At the r²SCAN level, trigonal Co2AlSi2 [#164] shows a shear modulus μ of 113 GPa and a Young's modulus of 285 GPa. At the r²SCAN level, rhombohedral Ca4PdO6 [#167] shows a shear modulus μ of 61 GPa and a Young's modulus of 156 GPa. At the r²SCAN level, MnFe2IrB2 [I41md] shows a shear modulus μ of 127 GPa and a Young's modulus of 321 GPa. According to r²SCAN, rhombohedral Fe3Co3Si2 [#160] has a shear modulus μ of 126 GPa and a Young's modulus of 321 GPa.